Cs3AgAuI [I4/mmm, tetragonal] by SCAN (remark: doubtful: it includes the strain energy of another functional's geometry) => energy of mixing from Cs3Au2I and Cs3Ag2I in the P4/mmm structure 2.720 meV/atom